Computed values

HSE06 hybrid DFT predicts that interstitial H near the interface of SiO2 on 4H-SiC(11-20) (6.8 Å into the 4H-SiC from interface 1, bonded to 1 C + 1 Si at charge +1, bonded to 4 Si at charge -1) (remark: one site in one model; its depth differs with its charge; this method missed its lab check) has a thermodynamic transition level ε(+1/-1) relative to the 4H-SiC valence band maximum of 1.82 eV, a +1/-1 defect level measured down from the conduction-band bottom of 4H-SiC of 1.32 eV, a thermodynamic charge-state transition energy (+1/-1) measured from the valence band top of amorphous SiO2 of 4.20 eV and an E_c − E(+1/-1), amorphous SiO2 of 3.27 eV.